Crystal & Space group & System & Functional & Remark & 50% accumulation frequency of the lattice thermal conductivity [THz] & Phonon MFP Λ at κ$_{cum}$/κ$_L$ = 50% [nm] \\
\hline
4H-SiC & P63mc & Fe on C's site, 4H polytype, quasi-cubic (k) C site, charge +1, 1 unpaired electron, Fe relaxed off the site, like an interstitial beside a vacancy, no free-carrier scattering, 1e20 defects/cm³, 300 K, relaxation-time approximation & HSE06 (partly with r2SCAN force constants) + T-matrix and Boltzmann transport & the same calculation in r2SCAN missed its lab check on dopants that give free carriers; the defect's scattering is probably a little low; leaves out scattering by the defect's spin or reorientation; may not be converged in the phonon mesh; from a small supercell, whose images affect the defect strongly & 2.1 & 2400 \\